Compound & Symmetry & Theory & K0 [GPa] \\
\hline
monoclinic CuAu₃Ag₆ & C2, no. 5 & MACE-MPA-0 (machine-learned potential) & 98 \\
Hf5ZrCo4 & P4/mmm & PET-OMat-S (machine-learned potential) & 135 \\
tetragonal Mo₂GeSi₃ & P4mm, no. 99 & MACE-MPA-0 (machine-learned potential) & 219 \\
orthorhombic Eu₂Se₃S & Imm2, no. 44 & PET-OMat-S (machine-learned potential) & 32 \\
tetragonal PdAuIn₂ & P4/mmm, no. 123 & PET-OMAD-S (machine-learned potential) & 106 \\
Pt2Ni3B2 & C2/m & DFT-PBEsol & 264 \\
GaAl2P2Sb & Cm & DFT-PBEsol & 73 \\
monoclinic PtSe₄ & P2₁/c, no. 14 & rVV10 & 38 \\